{"formula": "Ti2CuB2", "sg": "No. 65", "xc": "r²SCAN+SOC", "E_form [eV/atom]": -0.71}
{"formula": "HgGeSb2", "sg": "No. 166", "xc": "PET-OMat-S (machine-learned potential)", "E_form [eV/atom]": 0.13}
{"formula": "Sn7S5Se2", "sg": "No. 166", "xc": "HSE06 hybrid DFT", "E_form [eV/atom]": -0.36}
{"formula": "Li2LaScTe4", "sg": "No. 10", "xc": "r²SCAN+D3(BJ)", "remark": "doubtful: it includes the strain energy of another functional's geometry", "E_form [eV/atom]": -1.47}
{"formula": "CsRbBr4", "sg": "No. 12", "xc": "WC", "remark": "doubtful: it includes the strain energy of another functional's geometry", "E_form [eV/atom]": -1.35}
{"formula": "Hg2GaAl", "sg": "C2/m", "xc": "HSE06 hybrid DFT", "E_form [eV/atom]": 0.11}
{"formula": "Li2YLuSeS3", "sg": "No. 6", "xc": "GGA-PBEsol", "E_form [eV/atom]": -1.85}
{"formula": "SrLaRu2Sn2", "sg": "No. 99", "xc": "r2SCAN meta-GGA", "E_form [eV/atom]": -0.50}
{"formula": "Pb5STe4", "sg": "No. 160", "xc": "r2SCAN meta-GGA", "E_form [eV/atom]": -0.35}
{"formula": "Cu3In2FeS6", "sg": "No. 5", "xc": "HSE06 hybrid DFT", "remark": "not the ground state; doubtful: it includes the strain energy of another functional's geometry", "E_form [eV/atom]": -0.59}
{"formula": "ScTiN", "sg": "P-6m2", "xc": "TPSS", "remark": "doubtful: it includes the strain energy of another functional's geometry", "E_form [eV/atom]": -1.20}
{"formula": "Sn4S7Te", "sg": "No. 6", "xc": "vdW-DF3-opt1", "E_form [eV/atom]": -0.45}
{"formula": "LaOsGe3", "sg": "No. 107", "xc": "r2SCAN meta-GGA", "E_form [eV/atom]": -0.58}
{"formula": "LaAuZn2Ga", "sg": "No. 119", "xc": "DFT-LDA", "E_form [eV/atom]": -0.51}
{"formula": "Sc3GeTe2", "sg": "No. 164", "xc": "HSE06 hybrid DFT", "remark": "doubtful: it includes the strain energy of another functional's geometry", "E_form [eV/atom]": -1.22}
{"formula": "CaIr2SiGe", "sg": "I4mm", "xc": "vdW-DF-cx", "E_form [eV/atom]": -0.81}
{"formula": "CsAsTe2", "sg": "No. 160", "xc": "GGA-PBEsol", "E_form [eV/atom]": -0.40}
{"formula": "Mg2HgZn2Se5", "sg": "R3m", "xc": "PET-OMat-S+D3(BJ) (machine-learned potential)", "E_form [eV/atom]": -0.76}
{"formula": "In2S2Se", "sg": "No. 166", "xc": "r²SCAN+rVV10+SOC", "E_form [eV/atom]": -0.75}
{"formula": "V6PtZn", "sg": "No. 200", "xc": "GGA-PBEsol", "E_form [eV/atom]": -0.25}
{"formula": "Na2BaS2", "sg": "No. 164", "xc": "GGA-PBEsol", "E_form [eV/atom]": -1.50}
{"formula": "Mg2La3Ga", "sg": "No. 65", "xc": "GGA-PBEsol", "E_form [eV/atom]": -0.25}
{"formula": "TlKF2", "sg": "R-3m", "xc": "PBEsol+D3(BJ)", "E_form [eV/atom]": -2.37}
{"formula": "SrCa2Te2Se", "sg": "No. 12", "xc": "HSE06 hybrid DFT", "E_form [eV/atom]": -1.97}
{"formula": "PbCdSn2Te2Se2", "sg": "Pmmm", "xc": "DFT-LDA", "E_form [eV/atom]": -0.31}
{"formula": "YPt2Zn3", "sg": "No. 44", "xc": "HSE06 hybrid DFT", "E_form [eV/atom]": -0.83}
{"formula": "MgTiRhIn", "sg": "No. 216", "xc": "r2SCAN meta-GGA", "E_form [eV/atom]": -0.46}
{"formula": "Hf2PtTe6", "sg": "No. 164", "xc": "SCAN", "remark": "doubtful: it includes the strain energy of another functional's geometry", "E_form [eV/atom]": -0.77}
{"formula": "Y4C2SbP", "sg": "No. 187", "xc": "r²SCAN+rVV10", "E_form [eV/atom]": -0.92}
{"formula": "MgCu4In", "sg": "No. 216", "xc": "r²SCAN+SOC", "E_form [eV/atom]": -0.12}
{"formula": "Mg2AuSn", "sg": "No. 123", "xc": "PET-MAD-S 1.6 (machine-learned potential)", "E_form [eV/atom]": -0.37}
{"formula": "Be3RuTi4", "sg": "No. 229", "xc": "GGA-PBEsol", "E_form [eV/atom]": -0.26}